A Zn atom (bonded to 4 O; 3.60 Å from the defect) at an O vacancy (charge +2; the missing O was bonded to 3 In and 1 Ga; nearest metals In at 2.0 Å, Ga at 2.2 Å, In at 2.4 Å, In at 2.8 Å and Zn at 3.5 Å) in InGaZnO4 (amorphous, low density, 4.75 g/cm³) was studied in HSE06 on r²SCAN geometries (remark: such values missed their lab check; a learned potential made the glass; the sign means little, as η is near 1), where its ⁶⁷Zn quadrupole coupling constant (C_Q) equals -26.4 MHz.